First-principles data

Compound; System; Method; Remark; Result
amorphous SiO2 with 4.1 OH per nm²; "reaction [C5H13O2Si]* + Ru(PhEt)(Et-chd) → [C5H13O2Si]Ru(PhEt)* + Et-chd (Ru(PhEt)(Et-chd) = (1-ethyl-1,4-cyclohexadiene)(ethylbenzene)ruthenium) at a full inhibitor layer of trimethoxy(propyl)silane (bound by Si(nPr)(OMe)3 + H* → SiC5H13O2* + CH4O; 2.8 per nm²), less one molecule per cell,, 1.45 nm² cell, gas at 10 Pa"; transition-state theory on optB88-vdW//r²SCAN+rVV10; "not checked against measurements; from a constrained structure, not a true saddle; one patch of a glass that a learned potential made; the constraint may raise the top; the products lie above the transition state; the slab has a lower form; with estimated vibrations"; log10 of the surface reaction rate constant relative to the adsorbed state, k in s⁻¹, T = 250 °C -17.4
bare TiN(100); "reaction [C4H9S]* + Mo(PhEt)2 → [C4H9S]Mo(PhEt)* + PhEt (Mo(PhEt)2 = bis(ethylbenzene)molybdenum) at a full inhibitor layer of butanethiol (bound by BuSH → C4H9S* + ½ H2; 5.6 per nm²), 1.78 nm² cell, gas at 10 Pa"; transition-state theory on rev-vdW-DF2//r²SCAN+rVV10; "not checked against measurements; from a constrained structure, not a true saddle; its electronic state is in doubt; the reference layer relaxed to a lower form; with estimated vibrations"; log10 of the surface reaction rate constant relative to the adsorbed state, k in s⁻¹, T = 250 °C -48.8
clean (0001) facet of Ru; "reaction Hf(MeCp)2Me(OMe) → Hf(MeCp)2(OMe)* + Me* (Hf(MeCp)2Me(OMe) = methoxo(methyl)bis(methylcyclopentadienyl)hafnium) at a full inhibitor layer of 3-hexyne (bound by hexyne → C6H9* + ½ H2; 3.2 per nm²), 1.57 nm² cell, gas at 10 Pa"; transition-state theory on optB88-vdW//r²SCAN+rVV10; "not checked against measurements; an unconfirmed saddle; with estimated vibrations"; log10 of the surface reaction rate constant relative to the adsorbed state, k in s⁻¹, T = 250 °C -12.8
amorphous Al2O3 with 7.2 OH/nm²; "reaction O-[C3H9Si]* + MoO2Cl2 → O-MoOCl2(O[C3H9Si])* at a full inhibitor layer of (dimethylamino)trimethylsilane (bound by SiMe3(NMe2) + H* → SiC3H9* + C2H7N; 2.7 per nm²), less one molecule per cell,, 1.11 nm² cell, gas at 10 Pa"; transition-state theory on rev-vdW-DF2//r²SCAN+rVV10; "not checked against measurements; from a constrained structure, not a true saddle; one patch of a glass that a learned potential made; the slab has a lower form; with estimated vibrations"; log10 of the surface reaction rate constant relative to the adsorbed state, k in s⁻¹, T = 400 °C 0.7
β-Si3N4(0001) with 6.0 OH and 6.0 NH per nm²; reaction N-H* + Hf(NO3)4 → N-Hf(NO3)3* + HNO3, 1.50 nm² cell, gas at 10 Pa; transition-state theory on ωB97M-V//r²SCAN+rVV10; "r2SCAN+rVV10 missed its lab check on sticking probabilities; includes a surface proton's move; other bonds change too; the slab has a lower form; with estimated vibrations"; log10 of the surface reaction rate constant relative to the adsorbed state, k in s⁻¹, T = 250 °C -12.8
clean (110) facet of W; "reaction Mo(CO)6 → Mo(CO)5* + CO* at a full inhibitor layer of methanesulfonic acid (bound by MeSO3H → CH3SO3* + ½ H2; 6.1 per nm²), 1.48 nm² cell, gas at 10 Pa"; transition-state theory on optB88-vdW//r²SCAN+rVV10; "not checked against measurements; from a constrained structure, not a true saddle; with estimated vibrations"; log10 of the surface reaction rate constant relative to the adsorbed state, k in s⁻¹, T = 250 °C -65.4
amorphous HfO2 with 6.7 OH/nm²; "reaction Si(nPr)(OMe)3 → Si(nPr)(OMe)2* + OMe* (with further changes of bonds; Si(nPr)(OMe)3 = trimethoxy(propyl)silane), 1.19 nm² cell, gas at 10 Pa"; transition-state theory on HSE06-D3(BJ)//r²SCAN+rVV10; "r2SCAN+rVV10 missed its lab check on sticking probabilities; a lower path may exist; one patch of a glass that a learned potential made; with estimated vibrations"; log10 of the surface reaction rate constant relative to the adsorbed state, k in s⁻¹, T = 250 °C 2.3
amorphous Ta2O5 with 4.7 OH/nm²; "reaction Ru(tmm)(CO)3 → Ru(tmm)(CO)2* + CO (Ru(tmm)(CO)3 = tricarbonyl(trimethylenemethane)ruthenium) at a full inhibitor layer of ethanol (bound by EtOH + OH* → C2H5O* + H2O; 4.7 per nm²), less one molecule per cell,, 1.27 nm² cell, gas at 10 Pa"; transition-state theory on HSE06-D3(BJ)//r²SCAN+rVV10; "not checked against measurements; a higher saddle may lie on the way; from a constrained structure, not a true saddle; one patch of a glass that a learned potential made; the constraint may raise the top; the slab has a lower form; with estimated vibrations"; log10 of the surface reaction rate constant relative to the adsorbed state, k in s⁻¹, T = 250 °C -22.0
clean (110) facet of Mo; "reaction [C4H9S]* + Mo(NMe2)4 → NMe2* + [C4H9S]Mo(NMe2)3 (Mo(NMe2)4 = tetrakis(dimethylamido)molybdenum) at a full inhibitor layer of butanethiol (bound by BuSH → C4H9S* + ½ H2; 5.9 per nm²), 1.54 nm² cell, gas at 10 Pa"; transition-state theory on optB88-vdW//r²SCAN+rVV10; "not checked against measurements; an inhibitor lifts off the surface, over an unknown barrier; from a constrained structure, not a true saddle; with estimated vibrations"; log10 of the surface reaction rate constant relative to the adsorbed state, k in s⁻¹, T = 250 °C -58.1
m-ZrO2(-111) hydroxylated with 4.5 bridging OH nm⁻²; "reaction O-H* + Ru(tmm)(CO)3 → O-Ru(CO)3(tmm·H)* (Ru(tmm)(CO)3 = tricarbonyl(trimethylenemethane)ruthenium) at a full inhibitor layer of bis(dimethylamino)dimethylsilane (bound by SiMe2(NMe2)2 + H* → SiC4H12N* + C2H7N; 2.3 per nm²), less one molecule per cell,, 1.33 nm² cell, gas at 10 Pa"; transition-state theory on optB88-vdW//r²SCAN+rVV10; "not checked against measurements; with estimated vibrations"; log10 of the surface reaction rate constant relative to the adsorbed state, k in s⁻¹, T = 250 °C 0.6
wurtzite CoO(0001) with 5.7 bridging OH per nm² (a model of native cobalt oxide); "reaction O-H* + Ru(EtCp)2 → O-Ru(EtCp)* + EtCpH (Ru(EtCp)2 = bis(ethylcyclopentadienyl)ruthenium) at a full inhibitor layer of acetic acid (bound by AcOH + OH* → C2H3O2* + H2O; 5.7 per nm²), less one molecule per cell,, 1.40 nm² cell, gas at 10 Pa"; transition-state theory on optB88-vdW//r²SCAN+rVV10; "not checked against measurements; from a constrained structure, not a true saddle; this method nearly closes the oxide's gap; with estimated vibrations"; log10 of the surface reaction rate constant relative to the adsorbed state, k in s⁻¹, T = 250 °C -17.8
dimerized (100) face of Si0.5Ge0.5 (2×1 reconstruction, every dimer atom singly H-terminated); reaction Si-H* + AsH3 → Si-AsH2* + H2, 1.22 nm² cell, gas at 10 Pa; transition-state theory on ωB97M-V//r²SCAN+rVV10; "r2SCAN+rVV10 missed its lab check on sticking probabilities; one random arrangement of the alloy; with estimated vibrations"; log10 of the surface reaction rate constant relative to the adsorbed state, k in s⁻¹, T = 250 °C -11.1